Computed values

| compound | symmetry | case | method | remark | result |
|---|---|---|---|---|---|
| Zr6C5O | C2/m | slab: large | RPBE | - | Ead of H using RPBE -0.15 eV |
| SrTh3CN3 | R3m | (01-18)-oriented surface | RPBE | - | Ead of H using RPBE -0.53 eV |
| Pd3PtSb4 | P63/mmc | (10-10)-oriented surface | RPBE | - | Ead of H using RPBE -0.07 eV; RPBE adsorption energy of CO -0.58 eV; RPBE adsorption energy difference ΔE_H − ΔE_CO 0.51 eV |
| ZrCuH | P4/nmm | (001)-oriented surface | RPBE | - | Ead of H using RPBE -0.74 eV; Ead of N using RPBE -2.80 eV; DFT-RPBE ΔΔE_ads(H − N) 2.05 eV |
| MnCo | Pm-3m | (110) surface | RPBE | - | Ead of H using RPBE -0.61 eV |
| Mg8TiHg7 | I4/mmm | (111)-oriented surface | RPBE | - | Ead of H using RPBE -0.44 eV |
| Co15Ge4Si26 | C2/m | (001)-oriented surface, slab: large | RPBE | - | Ead of H using RPBE -0.14 eV; Ead of S using RPBE -0.51 eV; DFT-RPBE ΔΔE_ads(H − S) 0.38 eV |
| Cu3Ga4Se8 | P-4 | - | RPBE | relaxed again to a volume 10% larger than its try's | Ead of H using RPBE -0.53 eV; RPBE adsorption energy of OH 0.51 eV; RPBE adsorption energy difference ΔE_H − ΔE_OH -1.04 eV |
| ZnNi2O3(O2) | C2/m | (20-1) surface | RPBE | relaxed again to a volume 8% larger than its try's | Ead of H using RPBE -0.77 eV; RPBE adsorption energy of OOH 4.19 eV; RPBE adsorption energy difference ΔE_H − ΔE_OOH -4.96 eV |
| Sc5Se6S2 | P4332 | (100)-oriented surface | RPBE | - | Ead of H using RPBE 0.32 eV; RPBE adsorption energy of OH 0.15 eV; RPBE adsorption energy difference ΔE_H − ΔE_OH 0.16 eV |
| PdZn3 | I4/mmm | (112)-oriented surface, slab: large | RPBE | - | Ead of H using RPBE 0.13 eV; RPBE adsorption energy of CO -0.44 eV; RPBE adsorption energy difference ΔE_H − ΔE_CO 0.58 eV |
| Ba8Bi2O11 | P-1 | (-212)-oriented surface | RPBE | - | Ead of H using RPBE 0.12 eV |
| Cu31S16 | P1 | (011)-oriented surface, slab: large | RPBE | - | Ead of H using RPBE 0.13 eV |
| CoCu2Ga7 | P4/mnc | slab: large | RPBE | −0.04 eV on another face | Ead of H using RPBE -0.41 eV |
| LuPtB3 | Cmcm | (010)-oriented surface | RPBE | - | Ead of H using RPBE -0.58 eV; RPBE adsorption energy of OH -0.61 eV; RPBE adsorption energy difference ΔE_H − ΔE_OH 0.03 eV |
| Li2NiSn | F-43m | (111)-oriented surface | RPBE | - | Ead of H using RPBE -0.49 eV |
| WZnAl2 | I4/mmm | (112) surface, slab: large | RPBE | - | Ead of H using RPBE -0.56 eV |
| tetragonal Nb4N3 | - | (100)-oriented surface | RPBE | - | Ead of H using RPBE -0.47 eV |
| Ba4Cu5Ag | P21/m | (001)-oriented surface | RPBE | - | Ead of H using RPBE -0.34 eV; Ead of Cl using RPBE -2.63 eV; DFT-RPBE ΔΔE_ads(H − Cl) 2.29 eV |
| RuPdSi2 | P21 | (100)-oriented surface | RPBE | - | Ead of H using RPBE 0.17 eV; RPBE adsorption energy of CO -0.78 eV; RPBE adsorption energy difference ΔE_H − ΔE_CO 0.95 eV |
| Ti2NbPt6 | Immm | (010)-oriented surface, slab: large | RPBE | - | Ead of H using RPBE -0.34 eV |
| RuIrGa2 | P4/mmm | slab: large | RPBE | - | Ead of H using RPBE -0.52 eV; Ead of S using RPBE -1.45 eV; DFT-RPBE ΔΔE_ads(H − S) 0.93 eV |
| Zr2Se3 | C2/m | (10-1) surface | RPBE | - | Ead of H using RPBE 0.40 eV; RPBE adsorption energy of OH -0.90 eV; RPBE adsorption energy difference ΔE_H − ΔE_OH 1.30 eV |
| NiAs-type PtSn | P63/mmc | (10-10) surface | RPBE | - | Ead of H using RPBE -0.06 eV |
| Pt2MnAl | I4/mmm | (112) surface | RPBE | - | Ead of H using RPBE -0.23 eV |
| Mg5RhPd5Bi | P4/nmm | (001)-oriented surface | RPBE | - | Ead of H using RPBE -0.01 eV |
| Pd7Se4 | P21212 | (001)-oriented surface | RPBE | - | Ead of H using RPBE -0.14 eV; RPBE adsorption energy of CO -0.58 eV; RPBE adsorption energy difference ΔE_H − ΔE_CO 0.44 eV |
| Ru4ZnGa2Sn | P4/mmm | (112) surface | RPBE | - | Ead of H using RPBE -0.40 eV; RPBE adsorption energy of OH 0.16 eV; RPBE adsorption energy difference ΔE_H − ΔE_OH -0.56 eV |
| LiMgMnIn12Al2As16 | Fmm2 | (010) surface | RPBE | - | Ead of H using RPBE -0.40 eV; RPBE adsorption energy of OH -0.82 eV; RPBE adsorption energy difference ΔE_H − ΔE_OH 0.43 eV |
| MoGaAl | Cmcm | - | RPBE | −0.45 eV on another face | Ead of H using RPBE -0.20 eV |
| Pt | Fm-3m | (111) surface | RPBE | - | Ead of H using RPBE -0.33 eV; Ead of S using RPBE -1.51 eV; DFT-RPBE ΔΔE_ads(H − S) 1.18 eV |
| Hf2ZrIn2N2 | R-3m | (0001)-oriented surface, slab: large | RPBE | - | Ead of H using RPBE 0.17 eV |